{"formula": "interstitially dissolved O at the [1-10] symmetric tilt Σ3 (112) grain boundary in CsCl-type RhAl", "case": "areal solute density 1/0.87 nm⁻²", "xc": "DFT-r2SCAN", "remark": "not checked against measurements", "segregation energy from an interstitial site in bulk RhAl (negative if bound) (most stable site) [eV]": -1.74}